First-principles data

Task: estimate the TASK result for H interstitial close to the Si(111)/Si₃N₄ interface (5.8 Å into the Si from interface 1, bonded to 2 Si at charge +1, bonded to 1 Si at charge -1) (remark: one site in one model; the same calculation in HSE06 missed its lab check).
Answer: +1/-1 trap level above the silicon valence band edge 0.64 eV

Q: What does DFT-r2SCAN give for Bi_{Si} in orthorhombic disilicon dinitride oxide (Cmc2₁) (net spin 1 μB at charge -2 and 0 μB at charge -3, in a metastable form at charge -2) (remark: it has rearranged away from the named sites; one charge is never the lowest (negative U); the same atoms are lower as another defect; such values missed their lab check)?
A: The reorganisation energy λ for q = -2, starting at the q = -3 equilibrium geometry is 1.04 eV and the reorganisation energy λ for q = -3, starting at the q = -2 equilibrium geometry is 1.86 eV.

Q: What does HSE06 ΔSCF on r2SCAN geometries give for the V_{O}–Sr_{La} center in A-lanthanum sesquioxide (charge +1, on the O site with 4 La at 2.37 to 2.45 Å, atom: Sr with 6 O at 2.44 to 2.68 Å, part of the defect) (remark: such values missed their lab check, which had only other elements)?
A: The Sr 3d core-level shift with respect to Sr_La in the -1 charge state is 0.23 eV.

Task: estimate the DFT-r2SCAN result for Bi dopant at the fcc-Cu Σ7(111) twist GB (most stable site, one solute atom per 1.16 nm²).
Answer: nearest Cu neighbor distance of the Bi solute 2.50 Å, Bader charge of the Bi solute 0.18 e and Voronoi atomic volume of segregated Bi 14.3 Å³

Q: What does HSE06 ΔSCF on r2SCAN+rVV10 geometries give for a surface Zn atom (bonded to 3 O, and to F of the adsorbate; 0.2 Å above the adsorbate-free surface's top heavy atom; one of 2 alike) beside reacted ClF3 (split into ClF2 (on O and Zn) and F (on Zn)) on pristine (101̄0)-oriented slab of wurtzite-phase ZnO (coverage 0.75 per nm²) (remark: its lab check passed, but had no case like this; other products may be lower)?
A: The XPS chemical shift of Zn 2p3/2 from the substrate component is 0.89 eV.

Task: estimate the r2SCAN+rVV10//rev-vdW-DF2 result for the reaction O2* → 2 O* on Ru(10-15) precovered with 0.6 cymene per nm² (1.69 nm² cell, cymene: p-cymene) (remark: the same calculation in rev-vdW-DF2 missed its lab check on clean surfaces' barriers; the search may have missed a lower arrangement of the layer; the clean surface's value is doubtful; the clean surface's cell may differ in width).
Answer: ΔΔE_TS (covered − clean, each vs. gas phase) 0.07 eV

Task: estimate the r2SCAN+rVV10 result for a loss peak (mostly the O-H stretch of hydrogen-bonded OH bonded to Si; the higher in wavenumber of 2 such) in the infrared difference spectrum (after less before, reacting groups only, field normal to the surface, 20 cm-1 line width) of the step Hf-O-H* + AlMe3 → Hf-O-AlMe2* + CH4 (earlier: HfCl4 binds at O-H and loses Cl as HCl, then H2O replaces the grafted group's Cl with OH, releasing HCl (three times)) on low-cristobalite SiO₂(101) (single-silanol coverage: 4.9 nm⁻²) (1.6 nm² cell) (remark: such values missed their lab check in r2SCAN+rVV10; the product may have lower forms).
Answer: harmonic wavenumber 3359 cm^-1

Task: estimate the DFT-r2SCAN result for Be diffusing interstitially in hexagonal pentatitanium trisilicide (P6₃/mcm).
Answer: local magnetic moment on Be in the most stable configuration 0.01 μ_B, ground-state relaxation volume 7.2 Å³ and closest Be-Ti contact in the lowest-energy structure 2.35 Å

Task: estimate the r2SCAN+rVV10 result for COS adsorbed on Si(111), with one H on each top Si atom (coverage 0.87 per nm², intact) (remark: not checked against measurements).
Answer: adsorption energy, negative when adsorption is favourable -0.16 eV

Task: estimate the LAK on r2SCAN geometries result for cubic ZnS:Al (F-43m) with Al_Zn on 3.12% of Zn sites, 8.0×10²⁰ cm⁻³ (periodic array of neutral dopants, at the undoped r2SCAN lattice, no spin-orbit coupling) (remark: the same calculation in HSE06 missed its lab check; the sampled k-points may miss some valleys).
Answer: electron optical effective mass 0.470 m0 and unscreened Drude plasma energy 1.53 eV

Task: estimate the DFT-r2SCAN result for a Ga atom (bonded to 5 O at 1.88 to 1.95 Å) in amorphous In-Ga oxide (In:Ga = 2:1) (defect-free, quenched sample 7) (remark: such values missed their lab check; a learned potential made the glass).
Answer: ⁷¹Ga NMR quadrupolar coupling parameter C_Q 20.5 MHz and η_Q 0.12

Task: estimate the PBEsol on r2SCAN geometries result for Rh interstitial in a-TiSi₂O₆ (charge -1, Fermi level at mid-gap, mean over cells' lowest sites) (remark: not checked against measurements; a learned potential made the glass).
Answer: solution energy relative to bulk Rh 3.97 eV and incorporation energy relative to an isolated Rh atom -2.70 eV

Task: estimate the r2SCAN+rVV10//rev-vdW-DF2 result for N2H4* decomposition to 2 NH2* on the acetylacetonate-covered Mo(321) surface (1.8 ligands/nm²) (1.67 nm² cell, acac: acetylacetonate) (remark: the same calculation in rev-vdW-DF2 missed its lab check on clean surfaces' barriers; the layer has a lower arrangement that the search missed; any barrier to entering the layer is left out).
Answer: saddle-point energy with respect to the gaseous reactant -1.74 eV

Task: estimate the DFT-r2SCAN result for Ba_{Al} in cubic ordered In₀.₂₅Al₀.₇₅P (P4̄3m) (an ordered alloy) (remark: this charge state isn't settled).
Answer: minimum Ba–P interatomic distance in charge state +1 2.91 Å and displacement of Ba from the lattice site in charge state +1 0.67 Å

Task: estimate the DFT-HSE06 result for H_i point defect near the interface of a-ZrO₂ on a-Al₂O₃ (1.6 Å into the amorphous ZrO2 from interface 2, bonded to 1 O at charge +1, bonded to 2 Zr at charge -1) (remark: one site in one model; its depth differs with its charge).
Answer: spin-only total magnetic moment of the supercell, charge state +1 0.00 μ_B, shortest bond length of the H atom, to O, charge state +1 0.965 Å and Q(H) from IAO analysis, charge state +1 0.38 e

Task: estimate the optB88-vdW on rev-vdW-DF2 geometries result for an ordered monolayer of the phosphonic acid C11H25O4P (R-PO(OH)2 → RPO3H* + ½ H2, R = 11-hydroxyundecyl) on unfunctionalized TiN(100) (3.74 molecules per nm², 1 per cell) (remark: this kind of calculation missed its lab check; such changes were mostly too negative; noisy by about 0.05 eV).
Answer: ΔWF upon coating 1.09 eV

Q: What does transition-state theory on rev-vdW-DF2//r2SCAN+rVV10 give for the reaction N-SiH2(NH2)* + NH3 → N-SiH(NH2)2* + H2 (co-reactant's ligand exchange; following N-H* + SiH2(NEt2)2 → N-SiH2(NEt2)* + HNEt2 and then N-SiH2(NEt2)* + NH3 → N-SiH2(NH2)* + HNEt2; the grafted Si is bonded to one NH of the surface) on NH₂/NH-terminated β-Si₃N₄(0001) (6.0 and 6.0 nm⁻², respectively) (1.50 nm² cell) (remark: r2SCAN+rVV10 missed its lab check on barriers)?
A: The base-10 logarithm of the forward reaction rate (s⁻¹ per vacant site) for the gaseous reactant at 1 Torr and 100 °C is -13.4, the base-10 logarithm of the forward reaction rate (s⁻¹ per vacant site) for the gaseous reactant at 1 Torr and 200 °C is -10.3, the base-10 logarithm of the forward reaction rate (s⁻¹ per vacant site) for the gaseous reactant at 1 Torr and 300 °C is -8.3, the base-10 logarithm of the forward reaction rate (s⁻¹ per vacant site) for the gaseous reactant at 1 Torr and 400 °C is -6.8, the base-10 logarithm of the forward reaction rate constant (s⁻¹) from the adsorbed complex at 100 °C is -7.9 and the base-10 logarithm of the forward reaction rate constant (s⁻¹) from the adsorbed complex at 200 °C is -3.9.

Q: What does r2SCAN+rVV10 give for a loss peak (mostly the symmetric C-H stretch of CH3 bonded to Ga) in the infrared difference spectrum (after less before, reacting groups only, field normal to the surface, 20 cm-1 line width) of the step AlMe2* → AlMe* + Me* (earlier: AlMe3 monomer dissociates at its bond to Me) on amorphous InGaZnO₄ with no adsorbates (1.2 nm² cell) (remark: such values missed their lab check in r2SCAN+rVV10; one small patch, and a learned potential made the glass; the product may have lower forms)?
A: The harmonic wavenumber is 3028 cm^-1.

Q: What does DFT-r2SCAN give for an O atom (neighbours Zn at 2.00 Å (which has 5 O), Zn at 2.01 Å (4 O), Zn at 2.11 Å (5 O), Zn at 2.12 Å (4 O), In at 2.24 Å (6 O); 3.9 Å from the defect) at interstitial H (charge -1; as H on metal; nearest metals Zn at 1.6 Å, Zn at 1.7 Å, Zn at 2.9 Å, Zn at 3.2 Å and Zn at 3.2 Å) in amorphous In-Zn-O with In:Zn = 1:5 (remark: not checked against measurements; a learned potential made the glass; usually not the lowest form at this charge; includes a lasting rearrangement of the glass; without the cell's charged background, about 0.2 eV higher per unit of positive charge; with the core hole its sign may differ)?
A: The O 1s XPS binding energy shift (initial-state approximation) referenced to the mean of all O sites in the defect-free film is -0.16 eV and the initial-state O 1s core-level shift (CLS) from the same atom's binding energy in the pristine structure is 0.52 eV.

Task: estimate the DFT-PBEsol result for the band of the rock of CH3 bonded to N (the 3rd highest in wavenumber of 3 such; one mode per cell) at the reacting site after the step SiMe3* → SiMe2* + Me* (earlier: SiMe3(NMe2) dissociates at its bond to NMe2) on pristine Al(111) (1.1 nm² cell) (remark: such values missed their lab check in r2SCAN+rVV10; the product may have lower forms).
Answer: harmonic wavenumber 1054 cm^-1

Task: estimate the rev-vdW-DF2 on r2SCAN+rVV10 geometries result for the reaction Al-O + H2 → Al-H + H-O of one molecule with one Al-O bond in a-Al₂SiO₅ (lowest found in a search over such bonds) (remark: barely checked against measurements; a learned potential made the glass; probably about 0.2 eV too low, to judge by coupled cluster on molecules; the search is unsure in glasses with a metal).
Answer: energy of the activated complex relative to the free gas and the bare glass 0.79 eV

Task: estimate the DFT-HSE06 result for Re on Al's site in AlSb (F-43m) (with the pure elements as reservoirs) (remark: a hybrid suits this metal reservoir poorly; not checked against measurements).
Answer: energy of defect formation with the Fermi level at the gap centre 3.90 eV, favoured charge state with the Fermi energy at the middle of the band gap 0.00 e, formation energy E_f of the defect with charge +1 for a Fermi level at the top of the valence band 3.65 eV, formation energy E_f of the defect with charge 0 for a Fermi level at the top of the valence band 3.90 eV and formation energy E_f of the defect with charge -1 for a Fermi level at the top of the valence band 5.29 eV

Q: What does B3LYP-D4/C-PCM with no outer waters give for [Co(C₁₀H₈N₂)(H₂O)₄]²⁺ dissolved in water (octahedral, quartet, ligand bound by 2 ring N; ligand, in any protonation state: 2,2′-bipyridine)?
A: The d(O–H) of the most positively charged hydrogen is 0.971 Å, the zero-point energy is 681.8 kJ/mol and the coordination number of Co is 6.

Task: estimate the DFT-r2SCAN result for the 3C polytype of SiC (F-43m) in which magnesium substitutes for 1.56% of the silicon atoms (7.6×10²⁰ dopants per cm³) (periodic array of neutral dopants, at the undoped r2SCAN lattice, no spin-orbit coupling) (remark: not checked against measurements).
Answer: conduction-band shift ΔE_c relative to the undoped crystal, aligned at the host cores 0.052 eV, Bloch character retained by the conduction band edge 99 %, CBM weight on Mg 0.4 % and CBM spin splitting (minority − majority) 0.006 eV